Computed values

formula; symmetry; system; method; remark; result; experimental value
Li3NO4; Pnma; -; mBJ; -; electron effective mass 1.80 m₀; -
rhombohedral graphite (C); R-3m; started as R-3m (form 1); DFT-LDA; doubtful: it includes the strain energy of another functional's geometry; total energy with respect to the diamond structure 8.27 meV/atom; -
Ti3Ta3Al2C4; P3m1; -; DFT (PBE); -; density of electronic states g(E) within roughly 0.4 eV on either side of the Fermi level 0.328 states/eV per atom; -
Pt4SiGe; P-6m2; -; MACE-MPA-0 (machine-learned potential); -; cell volume per atom 15.3 Å³/atom; -
FePd; R-3m; spins alternating (11-20) planes; DFT (PBE); -; magnetic moment 0.00 μ_B/atom; FePd (disordered fcc, Fm-3m): saturation moment per atom = 1.5 μB (298 K, atomically disordered)
GaVGe2; R3m; -; rev-vdW-DF2; -; "unit-cell parameter a 2.834 Å; unit-cell edge length c 29.16 Å; crystal density 6.532 g/cm³; avg. NN distance r_NN 2.715 Å"; -
cadmium sulfide (CdS); P63mc; -; DFT (PBE); -; calculated minimum direct band gap 1.063 eV; CdS (sphalerite, F-43m): band gap = 2.42 eV (298 K)
RuCrCN; R3m; pressure: 5 GPa; DFT (PBE); -; magnetic moment 0.34 μ_B/atom; -